Simulation summary

crystal & symmetry & case & method & remark & result \\
\hline
Ti2CN & I41/amd & iron interstitial migration, ordered alloy & r²SCAN & - & Bader charge of Fe (at the transition state) 0.29 e; magnetic moment of Fe (at the transition state) 0 μB; relaxation volume (at the transition state) 15.9 Å³; shortest Fe-N distance (at the transition state) 1.80 Å; shortest Fe-C distance (at the transition state) 1.81 Å; shortest Fe-Ti distance (at the transition state) 1.85 Å \\
bilayer of GaSe-type Ga2SSe (Se-Ga-Ga-S from the bottom) on SnS2 in AbC CaaC stacking & - & atomic planes listed from the bottom, A/B/C for anions, layers strained to share one in-plane unit cell & rev-vdW-DF2 & not checked against measurements; sensitive to the choice of valence shells & energy relative to AbC AbbA stacking 73.58 meV per unit cell; interlayer spacing between the facing atomic planes 3.765 Å \\
Ni at the coherent interface of Rh(111) with Ru(0001) & - & one solute atom per 0.75 nm², matched at 1:1 surface cells, rotated by 0°, Ru strained by -0.6% and -0.6% & RPBE & the same calculation in r2SCAN missed its lab check; an idealized interface, with no sites tried inside the Ru; the conductor would break within itself first & Rice-Wang change in the work of separation per solute atom (negative if embrittling) (solute on the Ru fracture surface) 0.36 eV \\
amorphous In-Ga-Zn oxide (In:Ga:Zn = 1:1:4) & - & Zn atom (bonded to 4 O at 1.94 to 2.08 Å), defect-free, quenched sample 5 & HSE06 on r2SCAN geometries & such values missed their lab check; a learned potential made the glass & quadrupole coupling C_Q of ⁶⁷Zn 36.1 MHz \\